* 4H-carborundum, N-vacancy pair (N$_{C}$–V$_{Si}$), hexagonal C site plus cubic (k) Si site, M(q = -1) = 2 μ_B, M(q = -2) = 1 μ_B: hybrid DFT (HSE06) (remark: such values missed their lab check) emission bandwidth at 0 K for hole capture by a center of charge -2 0.38 eV
* monoclinic hafnium(IV) oxide (space group P2$_{1}$/c, No. 14), W-vacancy pair (W$_{Hf}$–V$_{Hf}$), spin magnetic moments of 0 and 1 μB in charge states -2 and -3, respectively: DD-r2SCAN (remark: the host also self-traps holes; such values missed their lab check) emission bandwidth at 0 K for hole capture by a center of charge -3 0.54 eV
* wurtzite aluminium nitride, Zn-vacancy pair (Zn$_{Al}$–V$_{Al}$), spin magnetic moments of 3 and 2 μB in charge states +1 and 0, respectively: DD-r2SCAN (remark: the same atoms are lower as another defect; the spin is unsure; may be a broken-symmetry spin state; such values missed their lab check) FWHM at 0 K of the luminescence from electron capture by a centre of charge +1 0.51 eV
* β-trisilicon tetranitride, Ge-P pair (Ge$_{Si}$–P$_{Si}$), spin magnetic moments of 0 and 1 μB in charge states +1 and 0, respectively: DFT (r2SCAN) (remark: one charge is never the lowest (negative U); such values missed their lab check) emission bandwidth at 0 K for hole capture by a center of charge 0 0.67 eV
* carbon (C) (space group Fd$\bar{3}$m, No. 227), substitutional Zn impurity (Zn$_{C}$), spin magnetic moments of 1 and 0 μB in charge states -1 and -2, respectively: HISS (remark: such values missed their lab check) FWHM at 0 K of the luminescence from electron capture by a centre of charge -1 0.25 eV, emission bandwidth at 0 K for hole capture by a center of charge -2 0.24 eV